First-principles data

formula & space group & method & mean Al-site bond distance (CN = 4) [Å] \\
\hline
InAl$_2$BN$_4$ & Cm, monoclinic & GGA-PBE & 1.918 \\
Al$_4$Te$_2$SeS & Cm, monoclinic & PBE+D3(BJ) & 2.538 \\
Al$_2$Ga$_2$PAs$_3$ & Pm, monoclinic & GGA-PBEsol & 2.441 \\
Al$_4$As$_3$Sb & Cm, monoclinic & GGA-PBEsol & 2.515 \\